Compound  Symmetry  System  Functional  Result
A-type europium sesquioxide  P-3m1  -  r2SCAN  largest site-resolved magnetic moment 5.95 Bohr magnetons; volume magnetization μ0M 1.95 T; energy by which FM order is favored over the best competing order 1 meV per magnetic atom
Pt-Zr-Al compound Pt2ZrAl  P63/mmc  (10-13)-oriented surface  r2SCAN  surface energy σ 1.95 J m-2